{"formula": "CuAlS2", "sg": "R-3m, rhombohedral", "expt.": "CuAlS2 (chalcopyrite, I-42d): refractive index 2.4", "xc": "r²SCAN", "mean electronic relative permittivity": 6.278, "long-wavelength refractive index (mean over directions)": 2.506}
{"formula": "Sc3IrGa5", "sg": "P-62m, hexagonal", "xc": "r²SCAN+SOC", "energy of formation [eV per atom]": -0.82}